Simulation summary

Q: What does PET-OMAD-S+D3(BJ) (machine-learned potential) give for the (110) surface of rock-salt SrS (Fm-3m) (6.4 Å film)?
A: The specific surface energy is 1.2 J/m².

Task: estimate the GGA-PBEsol result for a (0001) slab of gadolinia (No. 167) (7.5 Å film).
Answer: specific surface energy 1.4 J/m²